Simulation summary

| compound | symmetry | case | method | remark | lanthanum-139 principal hyperfine constant closest to zero [MHz] | intermediate-magnitude principal value of the ¹³⁹La hyperfine tensor [MHz] | largest-magnitude principal value of the ¹³⁹La hyperfine tensor [MHz] |
|---|---|---|---|---|---|---|---|
| hexagonal La2O3 | P-3m1 | Sn on La's site, charge 0, spin 1/2, about C3v symmetry, nucleus: La with 7 O at 2.35 to 2.78 Å, 6.43 Å from the atom with the most spin | HSE06 hybrid DFT | this charge is never the stable one; the isotropic part lacks core polarization | 8.01 | 8.01 | 8.78 |
| ordered Hf0.5Zr0.5O2 | Pc, monoclinic | hydrogen interstitial neighboring a lanthanum dopant on a zirconium site, polar orthorhombic phase, Hf and Zr in alternate (001) planes, charge -1, spin 1/2, about C1 symmetry, nucleus: La with 8 O at 2.21 to 2.93 Å and 1 H at 2.94 Å, part of the defect, 4.03 Å from the atom with the most spin | HSE06 hybrid DFT | hardly checked against measurements for such a metal; this charge is never the stable one; the isotropic part lacks core polarization | -1.31 | -1.65 | -1.93 |